Simulation summary

compound  space group  functional  formation energy from the elements [eV atom⁻¹]
Ga5CoSc6  Cmmm  DFT (r2SCAN)  -0.61